Computed values

NiZr₄Ge (No. 97) / r2SCAN+rVV10 / density of states N(E) averaged over approximately E_F ± 0.2 eV 1.090 states/eV per atom
Mg2Sc2Cu3Zn (P-4m2), on the lattice of Mg2Sc2Au3Zn / DFT (LDA) / density of states N(E) averaged over approximately E_F ± 0.2 eV 0.677 states/eV per atom